{"compound": "O-vacancy defect with 2 added H near the interface of amorphous SiO2 on amorphous InGaZnO4, model 2", "system": "d_int = 0.5 Å (in a-InGaZnO4, from interface #1)", "method": "HSE06 hybrid DFT", "remark": "one site in one model; the glass itself may hold the carrier; the passivant doesn't stay bonded at the defect; a nearby site is lower; a lower state of another sort isn't counted; includes a wider rearrangement of the stack; an unsure charge correction; this method missed its lab check", "Fermi level above the amorphous InGaZnO4 VBM at which charge states +4 and +2 have equal formation energy [eV]": 2.13}